{"formula": "ZnTi2N MAX phase", "case": "P-on-N substitution, 1 of 8 replaced", "xc": "r²SCAN", "unit cell dimension a [Å]": 3.050, "c-axis length [Å]": 13.38, "avg. dopant–NN distance (6 neighbors) [Å]": 2.260, "change in cell volume per atom [%]": 3.625}
{"formula": "PtMg2SrGe", "sg": "I4mm, #107", "case": "Ag-on-Mg substitution, 1 of 10 replaced", "xc": "r²SCAN", "unit cell dimension a [Å]": 4.441, "c-axis length [Å]": 11.32, "avg. dopant–NN distance (8 neighbors) [Å]": 2.939, "change in cell volume per atom [%]": -0.642}
{"formula": "Co3U2Si", "sg": "P6_3/mmc, #194", "xc": "PBEsol", "unit cell dimension a [Å]": 5.037, "c-axis length [Å]": 7.436, "experimental value": "a = 5.139, c = 7.585 Å (MgZn2 type)"}
{"formula": "1T-TiTe2", "sg": "P-3m1", "case": "Ir substituting for Ti, 1 in 9", "xc": "r2SCAN+rVV10", "unit cell dimension a [Å]": 3.771, "c-axis length [Å]": 6.635, "avg. dopant–NN distance (6 neighbors) [Å]": 2.704, "change in cell volume per atom [%]": -0.262}
{"formula": "Bi16Se11Cl", "sg": "R3m, #160", "xc": "r2SCAN+D3(BJ)", "unit cell dimension a [Å]": 8.623, "c-axis length [Å]": 40.16}
{"formula": "D03 Fe3Ga", "sg": "Fm-3m", "case": "Os substituting for Fe (next to 8 Fe), 1 in 24", "xc": "r²SCAN", "unit cell dimension a [Å]": 5.817, "avg. dopant–NN distance (8 neighbors) [Å]": 2.571, "change in cell volume per atom [%]": 1.165}
{"formula": "BaH2I2O7", "sg": "C2/c, #15", "case": "S-on-O substitution (site 4 of 4), 1 of 14 replaced", "xc": "PBEsol", "unit cell dimension a [Å]": 13.68, "unit-cell edge length b [Å]": 8.167, "c-axis length [Å]": 9.261, "average nearest-neighbor distance at the doped site [Å]": 2.290, "change in cell volume per atom [%]": 7.343}
{"formula": "Co8WNbTa2", "sg": "P3m1, #156", "xc": "r²SCAN", "unit cell dimension a [Å]": 4.763, "c-axis length [Å]": 7.792}
{"formula": "ordered Ba0.5Sr0.5PdZn", "sg": "P-3m1, #164", "case": "Au-on-Zn substitution, 1 of 8 replaced", "xc": "r²SCAN", "unit cell dimension a [Å]": 4.472, "c-axis length [Å]": 8.766, "avg. dopant–NN distance (3 neighbors) [Å]": 2.725, "change in cell volume per atom [%]": 0.042}
{"formula": "InAu2Hf2", "sg": "P4_2/mnm, #136", "case": "Sn-on-In substitution, 1 of 8 replaced", "xc": "r²SCAN", "unit cell dimension a [Å]": 7.551, "c-axis length [Å]": 6.980, "avg. dopant–NN distance (14 neighbors) [Å]": 3.258, "change in cell volume per atom [%]": 0.105}
{"formula": "Mo2Y2O7", "sg": "Fd-3m, #227", "case": "W-on-Mo substitution, 1 of 8 replaced", "xc": "r²SCAN", "unit cell dimension a [Å]": 10.27, "avg. dopant–NN distance (6 neighbors) [Å]": 1.974, "change in cell volume per atom [%]": 0.169}
{"formula": "La7Bi3N2", "sg": "I4/mmm", "xc": "r²SCAN", "unit cell dimension a [Å]": 5.068, "c-axis length [Å]": 27.09}
{"formula": "ordered Rb0.5K0.5AuS", "sg": "Amm2, #38", "case": "Ag-on-Au substitution, Ag doping level: 6.25%", "xc": "HSE06", "unit cell dimension a [Å]": 6.892, "unit-cell edge length b [Å]": 6.557, "c-axis length [Å]": 8.054, "avg. dopant–NN distance (2 neighbors) [Å]": 2.359, "change in cell volume per atom [%]": -0.416}
{"formula": "A-type Sm2O3", "xc": "PBEsol", "unit cell dimension a [Å]": 3.744, "c-axis length [Å]": 5.764, "density [g/cm3]": 8.278, "mean nearest-neighbour distance [Å]": 2.316, "minimum interatomic distance [Å]": 2.251, "experimental value": "a = 3.778, c = 5.94 Å (A-type, Zr-stabilised, not pure Sm2O3); Sm2O3 (phase not stated): density 7.43 g/cm³ (288 K, pycnometry)"}
{"formula": "wurtzite MgTe", "sg": "P63mc", "case": "Ru substituting for Mg, 1 in 18", "xc": "HSE06", "unit cell dimension a [Å]": 4.586, "c-axis length [Å]": 7.348, "avg. dopant–NN distance (4 neighbors) [Å]": 2.675, "change in cell volume per atom [%]": -0.926}
{"formula": "SrB4O7", "sg": "Pmn21", "case": "H substituting for O (site 3 of 4), 1 in 28", "xc": "HSE06", "unit cell dimension a [Å]": 10.77, "unit-cell edge length b [Å]": 4.444, "c-axis length [Å]": 4.220, "avg. dopant–NN distance (2 neighbors) [Å]": 1.597, "change in cell volume per atom [%]": 0.579}